[r2SCAN meta-GGA] Zn2Au2O3 (space group C2/c): theoretical Eg (direct) = 1.67 eV
[r2SCAN meta-GGA] Co2PdPtGe2 (cobalt palladium platinum germanide) (space group Amm2, no. 38): bulk modulus K = 173 GPa
[r2SCAN meta-GGA] MoO (molybdenum oxide) (space group P-1, no. 2): E_f = -1.49 eV/atom
[r2SCAN+rVV10] MgMnGeTe3 (space group Pmn21, no. 31): ρ = 5.36 g/cm³, formation energy with respect to competing phases = 56 meV atom⁻¹, cohesive energy Ec = 3.31 eV/atom
[HSE06 hybrid DFT] Na4MgWO6 (sodium magnesium tungsten oxide) (space group C2/m, no. 12): theoretical Eg (direct) = 4.36 eV, bandgap calculated with spin–orbit coupling (SOC) = 4.30 eV
[r2SCAN meta-GGA] NbMnAuSnSi (space group Pmc21, no. 26): maximum magnetic moment on an individual atom = 3.04 Bohr magnetons, saturation magnetic polarisation Js = 0.00 T, magnitude of the spin polarisation P at the Fermi energy = 0.00 %, energy of the lowest non-ferromagnetic order relative to the ferromagnetic state = -26 meV per magnetic atom
[r2SCAN meta-GGA] BaNiTe3 (space group Pnma): magnetic moment per atom = 0.00 μ_B/atom
[r2SCAN meta-GGA] Nb3Ge5 (space group I-42m): theoretical electronic band gap = 0.00 eV